| Formula | Symmetry | System | Method | Result |
|---|---|---|---|---|
| LaAl2Si2 | P-3m1 | - | r2SCAN | N(E) within ~0.4 eV of E_F 0.327 states/eV per atom |
| InCrFBr2 | P4/mmm, #123 | V_{Cr}^0, 30-atom cell | r2SCAN | N(E) within ~0.4 eV of E_F 0.081 states/eV per atom; spin polarization near the Fermi level 98.25 %; net spin magnetisation per cell 18 μB; largest local magnetic moment (spin contribution) 3.159 μB |
| TaPd5Ag2 | Fmmm | - | HSE06 | N(E) within ~0.4 eV of E_F 0.324 states/eV per atom |
| Sc3RuAl2 | P4/mmm, #123 | Ni_{Ru}, 1 in 4 | r2SCAN | N(E) within ~0.4 eV of E_F 0.417 states/eV per atom |
| Pd3NiSi4 | Pm, #6 | Ge_{Si} (site 2 of 4), 1 in 16 | HSE06 | N(E) within ~0.4 eV of E_F 0.229 states/eV per atom |
| LaPdSi | P213 | Ba substituting for La, 12.5% Ba | PBEsol | N(E) within ~0.4 eV of E_F 0.567 states/eV per atom |
| YPd4Zn8 | C2/m | neutral Pd vacancy (site 2 of 2), 26-atom cell | r2SCAN+rVV10 | N(E) within ~0.4 eV of E_F 0.444 states/eV per atom |
| MoNb2W5 | Cmcm, #63 | - | PBEsol | N(E) within ~0.4 eV of E_F 0.438 states/eV per atom |